Calculated properties

According to r2SCAN, an O atom (bonded to 1 In and 2 Ga; 2.62 Å from the defect) at interstitial H (charge -1; as H on metal; nearest metals In at 1.8 Å, Ga at 2.0 Å, Zn at 2.0 Å, Ga at 2.8 Å and Ga at 3.1 Å) in amorphous In-Ga-Zn oxide (In:Ga:Zn = 3:2:1) (remark: such values missed their lab check; a learned potential made the glass; usually not the lowest form at this charge; the sign means little, as η is near 1) has a NQCC C_Q for ¹⁷O of -4.31 MHz and a η_Q of 0.90.
At the r2SCAN with semicore states level, an O atom (bonded to 3 In and 2 Zn at 2.18 to 2.35 Å) in amorphous InZnO_x (In/Zn = 2/1) (undefected host, quenched structure no. 5) (remark: such values missed their lab check; a learned potential made the glass) shows a NQCC C_Q for ¹⁷O of 2.24 MHz.